Q: What does r2SCAN+U give for Ca4Ni4MnO3(PO4)(P2O7)3 (P1) (remark: the magnetic order is undecided)?
A: The total magnetic moment per atom is 0.05 Bohr magnetons per atom.

Q: What does r2SCAN+rVV10 give for BaLa2O2 (I4/mmm)?
A: The E_form is -2.44 eV/atom.

Q: What does HSE give for CoPO4 (Cmcm)?
A: The computed minimum direct band gap is 2.75 eV.

Task: estimate the r²SCAN result for SnB2O4 (Pbcn).
Answer: mean atomic volume 11.6 Å^3/atom